* CHC* → CH* + C* on N/Ir(111) (N precoverage = 5.8 nm⁻²), 1.03 nm² of surface per periodic cell: optB88-vdW//rev-vdW-DF2 (remark: the same calculation in rev-vdW-DF2 missed its lab check on clean surfaces' barriers; the layer rearranges into a higher form than its reference, and a lower one may exist) ETS − EIS, with the adsorbed reactant as initial state 1.37 eV
* splitting of surface-bound HCHO into surface-bound CH2 and one O adatom on Ru(0001) with C6H5C2H5 preadsorbed at an areal density of 1.3 nm⁻², 1.59 nm² cell, PhEt: ethylbenzene: rev-vdW-DF2 (remark: this method missed its lab check on clean surfaces' barriers) ETS − EIS, with the adsorbed reactant as initial state 0.98 eV, reverse barrier referenced to the products adsorbed separately 2.04 eV
* the reaction RhCl3* → RhCl2* + Cl* on Rh(111) precovered with 9.9 CO per nm², 1.01 nm² cell: r²SCAN+rVV10//rev-vdW-DF2 (remark: the same calculation in rev-vdW-DF2 missed its lab check on clean surfaces' barriers; the slab's lower magnetic state isn't used) ETS − EIS, with the adsorbed reactant as initial state 0.68 eV, transition-state energy relative to the gas-phase reactant -1.78 eV